DFT results

crystal  space group  case  functional  remark  result
Se$_{2}$W  P6$_{3}$/mmc, No. 194  2H, uniaxial tensile stress along [10$\bar{1}$0]  r2SCAN+rVV10  -  true stress in tension at 15% strain 19.0 GPa; true stress in tension at 17.5% strain 20.7 GPa; true stress in tension at 20% strain 22.1 GPa; true stress in tension at 22.5% strain 23.2 GPa; true stress in tension at 25% strain 23.9 GPa; true stress in tension at 27.5% strain 24.2 GPa
pristine (100) face of TiN  -  ordered monolayer of the phosphonic acid C11H26NO3P (R-PO(OH)2 → RPO3H* + ½ H2, R = 11-aminoundecyl), 2-molecule cell, 4.48 molecules/nm²  r2SCAN+rVV10 on rev-vdW-DF2 geometries  not checked against measurements  SAM formation energy per molecule vs the unfunctionalized surface and gas-phase precursor (negative if exothermic) -4.42 eV; work function of the bare surface 2.78 eV
pristine (100) face of ZrN  -  ordered monolayer of the carboxylic acid C11H5F17O2 (R-COOH → RCOO* + ½ H2, R = 1H,1H,2H,2H-perfluorodecyl)  rev-vdW-DF2  this kind of calculation missed its lab check  most favourable monolayer density in terms of energy per molecule (of 2.73, 3.18 and 3.82) 2.73 molecules/nm²
interstitial O$_{2}$ in amorphous In-Ga-O (In:Ga = 1:5)  -  -  HISS  a learned potential made the glass; not checked against measurements, and a related check on crystals missed  SD of ε(0/-2) over sites next to voids 0.16 eV; SD of ε(0/-1) over sites next to voids 0.32 eV; SD of ε(-1/-2) over sites next to voids 0.12 eV
AlI$_{3}$/Al-terminated Al$_{3}$Ta(110) with an F precoverage of 15.1 nm⁻²  -  slab cell with a surface area of 1.4 nm²  optB88-vdW//rev-vdW-DF2  the same calculation in rev-vdW-DF2 missed its lab check on clean surfaces; the surface itself rearranges; the layer rearranges into a lower form than its reference; it may split as it lands; the layer has a lower arrangement that the search missed; the search may have missed a lower arrangement of the layer; may include a further rebuilding of the surface; it binds differently on the clean surface  adsorption energy relative to that on the clean surface (positive = destabilized) 1.80 eV
the aqueous cleavage of the Si-O bond of Si(OSiH3)2F-OSiH3 (a cluster model of SiO2) by HF with H3O⁺  -  3 further explicit waters, etchant at 1 mol/L, its parts already together, associative path  ωB97M-V/C-PCM//B3LYP-D4  this method missed its lab check  Gibbs energy ΔG at 25 °C of the third intermediate (an adduct) referenced to infinitely separated reactants 56.0 kJ/mol
GaInO$_{4}$Zn  P2/m, No. 10  H$_\text{i}$–N$_\text{O}$, cation-ordered structure, O site coordinated by 2 Ga + 2 Zn, average distance 2.03 Å, total magnetic moment 1 μB for q = +1 and 0 μB for q = 0, metastable configuration for q = 0  HSE06 + one-dimensional multiphonon theory  one charge is never the lowest (negative U); the pair isn't bound at some charges; depends on where the coupling is taken; such values missed their lab check badly, and real capture can be far faster  direct NMP electron capture cross section, 300 K, charge state +1 1.3e-14 cm²; direct NMP electron capture cross section, 150 K, charge state +1 2.1e-14 cm²; direct NMP electron capture cross section, 450 K, charge state +1 9.6e-15 cm²; electron capture coefficient C$_{n}$ at 300 K by direct multiphonon capture, initial charge state +1 3e-07 cm³/s; E$_{σ}$ for electron capture near 300 K, initial charge state q = +1 -0.02 eV
Si dangling bond backed by two C and one O near the interface of SiO$_{2}$ on the (001) face of 3C-SiC  -  0.8 Å into the 3C-SiC from interface 1, total charge 0, reaction: Si• + H2O → Si-OH + H  r2SCAN+rVV10  one path at one site in one model; the bonds that change differ from those named; a higher saddle may be missing; more than one step, with one saddle converged; the products have a lower arrangement; not checked against measurements  reverse activation energy 0.64 eV
freestanding (100)-oriented nonpolar Pbcn Hf$_{0.5}$Zr$_{0.5}$O$_{2}$ thin film with a thickness of 6 cation layers  -  layered order with alternate Hf and Zr planes, 4.9 × 5.7 × 5.2 Å reference cell for indices, -3% biaxial lattice strain, no surface passivation  r2SCAN+rVV10  not checked against measurements; it may have no barrier to the lower form; only metastable  average bond length d$_{avg}$ in cation layer 1 counted from the side where the vacuum level is higher 2.059 Å; average bond length d$_{avg}$ in cation layer 2 counted from the side where the vacuum level is higher 2.132 Å; average bond length d$_{avg}$ in cation layer 3 counted from the side where the vacuum level is higher 2.094 Å; average bond length d$_{avg}$ in cation layer 4 counted from the side where the vacuum level is higher 2.096 Å; average bond length d$_{avg}$ in cation layer 5 counted from the side where the vacuum level is higher 2.146 Å; average bond length d$_{avg}$ in cation layer 6 counted from the side where the vacuum level is higher 2.074 Å
CW  P$\bar{6}$m2, No. 187  platinum diffusion by exchange with a vacancy, C-site substitutional–vacancy pair, vacancy also on the C site  PBEsol on r2SCAN geometries  not checked against measurements; an upper bound; activation energies built on it missed their lab check  migration energy in the (001) plane 3.95 eV; upper limit on the migration energy for diffusion in all three dimensions 5.03 eV; highest transition-state energy among the impurity hops, referenced to the ground-state impurity–vacancy complex 1.79 eV
Al$_{4}$AsSb$_{3}$  P$\bar{4}$3m, No. 215  point defect Be$_\text{Al}$, alloy with an ordered atomic arrangement  DD-RSH-CAM  this method missed its lab check  maximum stable charge state 0.00 e; lower end of the stable charge-state range -1 e
Al$_{3}$Ti  I4/mmm, No. 139  bismuth diffusion by exchange with a vacancy, Al-site substitutional–vacancy pair, vacancy also on the Al site  r2SCAN  this method missed its lab check; an upper bound  diffusion activation energy at constant vacancy concentration 0.61 eV
GaN  -  H$_\text{i}$–As$_\text{N}$, charge 0, spin 1/2, about Cs symmetry, nucleus: N with 1 H at 1.06 Å and 3 Ga at 1.90 Å, 2.87 Å from the atom with the most spin  HSE06  this charge is never the stable one  smallest-magnitude principal value of the ¹⁴N hyperfine tensor 52.2 MHz; ¹⁴N HFC principal value A$_{ii}$ (second largest in magnitude) 52.3 MHz; ¹⁴N HFC tensor principal value of greatest magnitude 79.5 MHz; core polarisation term of the ¹⁴N isotropic HFCC -8.30 MHz
NNb$_{2}$  P$\bar{3}$1m, No. 162  titanium diffusion by exchange with a vacancy, substitutional on the Nb site, paired with a Nb vacancy, chemical potentials limited by the elemental phases or spontaneous vacancy formation, competing compounds neglected  r2SCAN  this method missed its lab check; diffusion in real samples may be far faster  Nb-rich activation energy for diffusion via equilibrium vacancies 6.06 eV; N-rich activation energy for diffusion via equilibrium vacancies 4.48 eV
CH$_{3}$CCHNCH$_{3}$* → CH$_{3}$NCHCCH$_{2}$* + H* step on the (101) face of Al/Cu-terminated θ-CuAl$_{2}$  -  -  rev-vdW-DF2  this method missed its lab check; the surface itself rearranges  intrinsic activation energy of the surface step, from the adsorbed reactant 1.34 eV
silylated SiO$_{2}$ (α-cristobalite, (101) face) with 2.4 –OSi(CH₃)₃ and 2.4 residual OH per nm²  -  C atom (in a molecule with no bond to the surface; bonded to 2 H, N and C; one of 4 alike) of intact adsorbed Zr(NEtMe)4, areal coverage of 0.61 per square nanometer  r2SCAN ΔSCF on r2SCAN+rVV10 geometries  not checked against measurements; one of several forms of this termination  ΔE$_{B}$ C 1s (ref. C bonded to 2 H, N and C in gaseous TEMAZ) -0.60 eV; initial-state part of the C 1s shift (relative to C bonded to 2 H, N and C in gaseous Zr(NEtMe)4) -0.10 eV; final-state (screening) part of the C 1s shift (relative to C bonded to 2 H, N and C in gaseous Zr(NEtMe)4) -0.50 eV